Calculations on a 2D sheet of ordered Hf0.5Zr0.5Se2 (εyy = +2.4%, other strain components zero, y in-plane and ⊥ shortest lattice vector) with DFT (PBE) yield a harmonic mean of the directional hole effective masses of 0.171 mₑ.

Calculations on YScO3 [Pnma, No. 62] (+4.5% equibiaxial strain in (001), other strain components zero) with DFT (PBE) yield a harmonic mean of the directional hole effective masses of 1.156 mₑ, an elastic strain energy of 52.41 meV atom⁻¹ and a mean biaxial stress (tension positive) of 13.80 GPa.

With DFT (PBE), we obtain for ScGe2SbTe5 [P3m1, No. 156] ((0001) in-plane biaxial strain of -1%) a harmonic mean of the directional hole effective masses of 0.126 mₑ.

With DFT-LDA, we obtain for KAu2Br3 [Cmcm, No. 63] (remark: doubtful) a harmonic mean of the directional hole effective masses of 0.866 mₑ.

With r2SCAN+D3(BJ), we obtain for W4SeS7 [Cm] (-3% biaxial strain in the (100) plane, other dimensions held) a harmonic mean of the directional hole effective masses of 0.779 mₑ, an elastic strain energy of 34.73 meV atom⁻¹ and a mean biaxial stress (tension positive) of -10.55 GPa.

With PBE+U, we obtain for GeTiO3 [Pm-3m, No. 221] (remark: doubtful) a harmonic mean of the directional hole effective masses of 1.473 mₑ.

Calculations on beta-BiI ((100) in-plane biaxial strain of +3.6%) with r2SCAN meta-GGA yield a harmonic mean of the directional hole effective masses of 0.355 mₑ.

With DFT (PBEsol), we obtain for Sc2GaN3 [I4/mmm, No. 139] a harmonic mean of the directional hole effective masses of 0.337 mₑ, a VRH shear modulus G of 143.9 GPa, a VRH-averaged elastic modulus E of 351.4 GPa, a c11 of 418.9 GPa and a c12 of 68.78 GPa.

With r2SCAN meta-GGA, we obtain for ordered MgSn0.5Ge0.5O3 [R3, No. 146] a harmonic mean of the directional hole effective masses of 2.267 mₑ.

With DFT (PBE), we obtain for K4OI2 [I4/mmm, No. 139] (+2% equibiaxial strain in (100), other strain components zero) (remark: doubtful: the differences between the cells may be largely numerical noise or rounding) a harmonic mean of the directional hole effective masses of 1.756 mₑ.

With RPBE, we obtain for wurtzite GaP [P63mc] (-1.5% biaxial strain in the (0001) plane, other dimensions held) a harmonic mean of the directional hole effective masses of 0.261 mₑ. As measured, unstrained GaP (F-43m) has a hole mass of 0.5 m_e (mean value).

Calculations on a 2D sheet of Sb2SeTe2 with MS2 yield a harmonic mean of the directional hole effective masses of 0.304 mₑ.